First-principles data

At the rev-vdW-DF2 level, cyclic CH(CH2CH3)CH2CH2CH2CH2CH2 adsorbed on the Ru(10-15) surface shows a shortest adsorbate-to-substrate C–Ru bond distance of 2.53 Å, a longest C–C bond in the adsorbed species of 1.54 Å and a length of the C–H bond in the adsorbed state of 1.14 Å.